First-principles data

compound  space group  system  method  remark  γ$_{surf}$ [J/m²]
Hf4C2SbAs  P-6m2  (11-20) surface, 6.7 Å film  r2SCAN+D3(BJ)-ATM  doubtful: it includes the strain energy of another functional's geometry  2.21
Ag$_{8}$Sn$_{3}$  C2/m  (100) surface plane, 9.1 Å film  r²SCAN  -  0.82
Ta2Co3Si  P63/mmc  (10-10) surface, 8.3 Å film  PBEsol  -  3.32
Al$_{5}$P$_{2}$Sb$_{3}$  I$\bar{4}$m2  (100) surface plane, 6.2 Å film  LDA  doubtful: it includes the strain energy of another functional's geometry  0.81
beta-CsBiS$_{2}$  -  (001) surface plane, 10.8 Å film  HSE06  -  0.18
NiCuAl  Cmcm  (001) surface, 7.6 Å film  PBEsol  -  2.09
CaMgYZn  F$\bar{4}$3m  (110) surface plane, 7.8 Å film  LDA  doubtful: it includes the strain energy of another functional's geometry  0.89
half-Heusler DyPtSb  -  (110) surface plane, 4.6 Å film  PBEsol+SOC  -  1.12
PtPd$_{5}$  P$\bar{6}$m2  (11$\bar{2}$0) surface plane, 6.8 Å film  HSE06  doubtful: it includes the strain energy of another functional's geometry  1.57
RbAu$_{2}$PSe$_{4}$  I222  (010) surface plane, 8.0 Å film  GAM  doubtful: it includes the strain energy of another functional's geometry  0.08
Zr2NbBi  P4/mmm  (110) surface, 7.8 Å film  MACE-MPA-0 (machine-learned potential)  -  1.14
Ti5MnIr6  P2/m  (001) surface, 6.6 Å film  PBEsol  not the ground state  2.27